Computed values

At the r2SCAN on r2SCAN+rVV10 geometries level, an isolated slab with 6 metal-atom layers built from bulk ferroelectric Pca21 HfO2 in the (001) orientation (1×2 slab, polar direction c, coverage of 2 OH⁻ (positive face) and 2 H⁺ (negative face) per 52 Å² cell, 1 substitutional Zr per cell on the Hf sublattice in the negative face's first cation plane) (remark: the same calculation in r2SCAN+rVV10 missed its lab check) shows a segregation energy from the film's middle (negative if favorable) of -0.131 eV per Zr.